Simulation summary

* K$_{2}$AgPSe$_{4}$ (Fddd): r²SCAN+rVV10 conduction-band effective mass 0.56 mₑ
* Rb$_{2}$MgPu$_{3}$O$_{12}$ (R-3m): DFT-r2SCAN conduction-band effective mass 25.00 mₑ
* TbTmCu$_{2}$O$_{2}$Se$_{2}$ (P4mm): DFT-r2SCAN conduction-band effective mass 0.27 mₑ
* KTh2V3O12 (C2/c): DFT-r2SCAN conduction-band effective mass 15.00 mₑ
* CeCu2P2 (No. 164): DFT-r2SCAN conduction-band effective mass 6.00 mₑ
* C$_{16}$H$_{13}$BrO$_{2}$ (P2$_{1}$): r²SCAN+rVV10 conduction-band effective mass 4.50 mₑ
* La$_{4}$PtN$_{2}$Te$_{2}$ (C2/m): r²SCAN+rVV10 conduction-band effective mass 0.89 mₑ
* Ag$_{2}$Cr$_{2}$GeS$_{6}$ (C2/m): DFT-r2SCAN conduction-band effective mass 2.20 mₑ
* Cs$_{2}$NaCrI$_{6}$ (P-3m1): r²SCAN+U+rVV10 conduction-band effective mass 2.20 mₑ
* Rb$_{2}$AgCrS$_{4}$ (Fddd): r²SCAN+rVV10 conduction-band effective mass 11.00 mₑ
* Mn$_{2}$AlCr$_{3}$Se$_{8}$ (R-3m): DFT-r2SCAN conduction-band effective mass 0.56 mₑ
* Pb2GdAl3O8 (Pn-3m): DFT-r2SCAN conduction-band effective mass 0.78 mₑ
* CaGdCuS3 (Cmcm): DFT-r2SCAN conduction-band effective mass 0.80 mₑ
* K$_{2}$CuSb (Cmcm): r²SCAN+rVV10 conduction-band effective mass 0.44 mₑ
* ScSnF$_{5}$ (Immm): DFT-r2SCAN conduction-band effective mass 0.94 mₑ
* SrPaMoO6 (P-31c): DFT-r2SCAN conduction-band effective mass 2.10 mₑ